Simulation summary

Calculations on RP-phase Sr4Ti3O10 with 1 Zr_Ti per 2 f.u. (sp. gr. C2/m, zero applied stress) with r²SCAN+rVV10 (remark: not checked against measurements) yield an O weight at the valence band maximum (VBM) of 0.98 and a Ti-projected weight of the conduction band edge of 0.95. Calculations on Ca-substituted perovskite SrTiO3 (4 Ca on Sr sites per 8 formula units) (one quasi-random cell, (001) film at 0% biaxial strain, space group Pm) with r²SCAN+rVV10 (remark: not checked against measurements; for one orientation of the dopants) yield an O weight at the valence band maximum (VBM) of 0.98 and a Ti-projected weight of the conduction band edge of 0.94. With r²SCAN+rVV10, we obtain for rocksalt MgO with 8 Mg replaced by Be in a supercell of 16 formula units (space group P1, fully optimized lattice, most stable atomic arrangement found) (remark: not checked against measurements; the rock-salt cell is probably only metastable; the rock-salt cell is far from its ideal form) an O weight at the valence band maximum (VBM) of 0.95, an O-projected weight of the conduction band edge of 0.56, a Mg-projected weight of the conduction band edge of 0.28 and a Be-projected weight of the conduction band edge of 0.17. With r²SCAN+rVV10, we obtain for a perovskite SrTiO3/LaAlO3 (111) superlattice (2 and 2 cation planes in turn, stress-free, space group R3) (remark: not checked against measurements; functionals give different space groups) an O weight at the valence band maximum (VBM) of 0.96, a Ti-projected weight of the conduction band edge of 0.85 and an O-projected weight of the conduction band edge of 0.09. With r²SCAN+rVV10, we obtain for rutile TiO2 ((001) film strained 50% of the way to the lattice of SnO2, space group I-4) (remark: not checked against measurements; its symmetry isn't settled) an O weight at the valence band maximum (VBM) of 0.95, a Ti weight at the valence band maximum (VBM) of 0.05 and a Ti-projected weight of the conduction band edge of 0.96. With r²SCAN+rVV10, we obtain for rock-salt MgO with 1 Be for Mg in 16 formula units ((001) film clamped to the lattice of TiN, space group Cm) (remark: not checked against measurements) an O weight at the valence band maximum (VBM) of 0.98, an O-projected weight of the conduction band edge of 0.50, a Mg-projected weight of the conduction band edge of 0.43 and a Be-projected weight of the conduction band edge of 0.06. With r²SCAN+rVV10, we obtain for perovskite SrTiO3 with 4 Ba for Sr in 8 formula units (one quasi-random cell, stress-free, space group Cc) (remark: not checked against measurements) an O weight at the valence band maximum (VBM) of 0.99, a Ti-projected weight of the conduction band edge of 0.92 and an O-projected weight of the conduction band edge of 0.06. With r²SCAN+rVV10, we obtain for TiO2:Be,F (rutile, 1 Be_Ti + 2 F_O in 16 f.u.) (space group P1, fully optimized lattice, most stable atomic arrangement found) (remark: not checked against measurements; the rutile cell is partly reconstructed; the rutile cell can't hold a distortion that may lower it) an O weight at the valence band maximum (VBM) of 0.96, a Ti-projected weight of the conduction band edge of 0.95 and an O-projected weight of the conduction band edge of 0.05. Calculations on an anatase cell of 8 TiO2 units with 4 Sc and 4 Ta occupying Ti positions (most stable of the configurations tested, unstressed P2/c structure) with r²SCAN+rVV10 (remark: not checked against measurements) yield an O weight at the valence band maximum (VBM) of 0.98, a Ta-projected weight of the conduction band edge of 0.57, a Sc-projected weight of the conduction band edge of 0.37 and an O-projected weight of the conduction band edge of 0.06. With r²SCAN+rVV10, we obtain for anatase TiO2 with 1 Pb for Ti and 1 O vacancy in 16 formula units (lowest arrangement found, stress-free, space group Pm) (remark: not checked against measurements) an O weight at the valence band maximum (VBM) of 0.74, a Pb weight at the valence band maximum (VBM) of 0.20, a Ti weight at the valence band maximum (VBM) of 0.06 and a Ti-projected weight of the conduction band edge of 0.97. Calculations on perovskite SrHfO3 with 1 Y for Hf and 1 Nb for Hf in 8 formula units (lowest arrangement found, stress-free, space group P-1) with r²SCAN+rVV10 (remark: not checked against measurements) yield an O weight at the valence band maximum (VBM) of 0.85, an Y weight at the valence band maximum (VBM) of 0.10, a Nb-projected weight of the conduction band edge of 0.60, a Hf-projected weight of the conduction band edge of 0.24 and an O-projected weight of the conduction band edge of 0.12. Calculations on anatase-type TiO2 with Hf occupying 1 of the Ti sites in 8 formula units (Cm-symmetry film with -2% equibiaxial strain in the (101) plane) with r²SCAN+rVV10 (remark: not checked against measurements) yield an O weight at the valence band maximum (VBM) of 0.97 and a Ti-projected weight of the conduction band edge of 0.97. Calculations on Ba-doped rutile TiO2 with 1 Ba replacing Ti and 1 O vacancy per 8 formula units (most stable ordering identified (Cm), optimized at zero stress) with r²SCAN+rVV10 (remark: not checked against measurements; the rutile cell is partly reconstructed) yield an O weight at the valence band maximum (VBM) of 0.95, a Ti-projected weight of the conduction band edge of 0.93 and an O-projected weight of the conduction band edge of 0.07. With r²SCAN+rVV10, we obtain for Zr-substituted perovskite BaTiO3 (4 Zr on Ti sites per 8 formula units) (one quasi-random cell, stress-free, space group Cc) (remark: not checked against measurements) an O weight at the valence band maximum (VBM) of 0.99, a Ti-projected weight of the conduction band edge of 0.78, a Zr-projected weight of the conduction band edge of 0.11 and an O-projected weight of the conduction band edge of 0.08. With r²SCAN+rVV10, we obtain for anatase TiO2 with 1 V for Ti and 1 N for O in 8 formula units (lowest arrangement found, stress-free, space group Cm) (remark: not checked against measurements) an O weight at the valence band maximum (VBM) of 0.58, a N weight at the valence band maximum (VBM) of 0.27, a V weight at the valence band maximum (VBM) of 0.11, a Ti weight at the valence band maximum (VBM) of 0.05, a Ti-projected weight of the conduction band edge of 0.75 and a V-projected weight of the conduction band edge of 0.18. Calculations on the perovskite phase of CaZrO3 ((111) layer biaxially strained by +2%, P21/c space group) with r²SCAN+rVV10 (remark: not checked against measurements) yield an O weight at the valence band maximum (VBM) of 0.96, a Zr-projected weight of the conduction band edge of 0.86, an O-projected weight of the conduction band edge of 0.08 and a Ca-projected weight of the conduction band edge of 0.06. Calculations on Ge-substituted rutile TiO2 (1 Ge_Ti per 8-f.u. cell) (P-1 structure, constrained to the IrO2 lattice in the (101) film plane) with r²SCAN+rVV10 (remark: not checked against measurements) yield an O weight at the valence band maximum (VBM) of 0.98, a Ti-projected weight of the conduction band edge of 0.91 and an O-projected weight of the conduction band edge of 0.06. With r²SCAN+rVV10, we obtain for the Ruddlesden–Popper (RP) compound Sr3Ti2O7 ((001) film at -3% biaxial strain, space group Ccce) (remark: not checked against measurements) an O weight at the valence band maximum (VBM) of 0.97 and a Ti-projected weight of the conduction band edge of 0.95. Calculations on Ba-substituted perovskite SrZrO3 (2 Ba on Sr sites per 8 formula units) (P21/m, one SQS, σij = 0) with r²SCAN+rVV10 (remark: not checked against measurements) yield an O weight at the valence band maximum (VBM) of 0.96, a Zr-projected weight of the conduction band edge of 0.85, an O-projected weight of the conduction band edge of 0.07 and a Sr-projected weight of the conduction band edge of 0.06. With r²SCAN+rVV10, we obtain for an anatase cell of 8 TiO2 units with 2 Y and 1 Mo occupying Ti positions (space group P1, fully optimized lattice, most stable atomic arrangement found) (remark: not checked against measurements; the anatase cell is partly reconstructed) an O weight at the valence band maximum (VBM) of 0.95, a Mo-projected weight of the conduction band edge of 0.63, an O-projected weight of the conduction band edge of 0.17, a Ti-projected weight of the conduction band edge of 0.10 and an Y-projected weight of the conduction band edge of 0.10. Calculations on rutile-phase TiO2 (P21/c phase, (101) film under 25% of the coherent epitaxial strain for RhO2) with r²SCAN+rVV10 (remark: not checked against measurements) yield an O weight at the valence band maximum (VBM) of 0.97 and a Ti-projected weight of the conduction band edge of 0.96. Calculations on anatase-type TiO2 with Te occupying 3 of the Ti sites in 8 formula units (one SQS realization, zero-stress geometry, s.g. P1) with r²SCAN+rVV10 (remark: not checked against measurements; the anatase cell is partly reconstructed) yield an O weight at the valence band maximum (VBM) of 0.78, a Te weight at the valence band maximum (VBM) of 0.16, a Ti weight at the valence band maximum (VBM) of 0.07 and a Ti-projected weight of the conduction band edge of 0.95. Calculations on RP-phase Sr2TiO4 with 1 Hf_Ti per 4 f.u. (sp. gr. P4/m, zero applied stress) with r²SCAN+rVV10 (remark: not checked against measurements) yield an O weight at the valence band maximum (VBM) of 0.97 and a Ti-projected weight of the conduction band edge of 0.95. With r²SCAN+rVV10, we obtain for rutile-phase TiO2 ((101) layer biaxially strained by -0.5%, P21/c space group) (remark: not checked against measurements) an O weight at the valence band maximum (VBM) of 0.97 and a Ti-projected weight of the conduction band edge of 0.97. With r²SCAN+rVV10, we obtain for TiO2 in the rutile structure with Al on 1 of the Ti sites and Li on 1 of the interstitial sites in 16 formula units (most stable ordering identified (Cm), optimized at zero stress) (remark: not checked against measurements; the rutile cell can't hold a distortion that may lower it) an O weight at the valence band maximum (VBM) of 0.98, a Ti-projected weight of the conduction band edge of 0.94 and an O-projected weight of the conduction band edge of 0.06. Calculations on perovskite LaYO3 (stress-free, space group Pnma) with r²SCAN+rVV10 (remark: not checked against measurements) yield an O weight at the valence band maximum (VBM) of 0.86, an Y weight at the valence band maximum (VBM) of 0.08, a La weight at the valence band maximum (VBM) of 0.06, a La-projected weight of the conduction band edge of 0.63 and an Y-projected weight of the conduction band edge of 0.34. With r²SCAN+rVV10, we obtain for a (110) superlattice of rock-salt MgO and CaO (3 and 1 cation planes in turn, stress-free, space group Pmmm) (remark: not checked against measurements) an O weight at the valence band maximum (VBM) of 0.97, a Mg-projected weight of the conduction band edge of 0.42, an O-projected weight of the conduction band edge of 0.41 and a Ca-projected weight of the conduction band edge of 0.17. Calculations on an anatase cell of 8 TiO2 units with 1 Ca and 2 Ta occupying Ti positions (space group P1, fully optimized lattice, most stable atomic arrangement found) with r²SCAN+rVV10 (remark: not checked against measurements) yield an O weight at the valence band maximum (VBM) of 0.97, a Ti-projected weight of the conduction band edge of 0.88 and a Ta-projected weight of the conduction band edge of 0.08. With r²SCAN+rVV10, we obtain for the perovskite phase of PbTiO3 (sp. gr. P4mm, zero applied stress) (remark: not checked against measurements; functionals give different forms of the perovskite cell) an O weight at the valence band maximum (VBM) of 0.66, a Pb weight at the valence band maximum (VBM) of 0.33 and a Ti-projected weight of the conduction band edge of 0.98. With r²SCAN+rVV10, we obtain for Al-doped rutile TiO2 with 2 Al replacing Ti and 1 O vacancy per 16 formula units (lowest-energy configuration found, (101) film under +1% biaxial strain, space group P1) (remark: not checked against measurements; the rutile cell can't hold a distortion that may lower it; for one orientation of the dopants) an O weight at the valence band maximum (VBM) of 0.98, a Ti-projected weight of the conduction band edge of 0.95 and an O-projected weight of the conduction band edge of 0.05. With r²SCAN+rVV10, we obtain for a perovskite SrTiO3/CaHfO3 (111) superlattice (alternating 1 and 1 cation planes, zero stress, space group Pc) (remark: not checked against measurements) an O weight at the valence band maximum (VBM) of 0.94, a Ti-projected weight of the conduction band edge of 0.77, a Hf-projected weight of the conduction band edge of 0.15 and an O-projected weight of the conduction band edge of 0.06. Calculations on (Sc, Ta) co-doped SrTiO3 perovskite (1 Sc and 1 Ta on Ti sites per 4 f.u.) (space group P1, fully optimized lattice, most stable atomic arrangement found) with r²SCAN+rVV10 (remark: not checked against measurements; its symmetry isn't settled) yield an O weight at the valence band maximum (VBM) of 0.97, a Ti-projected weight of the conduction band edge of 0.92 and an O-projected weight of the conduction band edge of 0.06.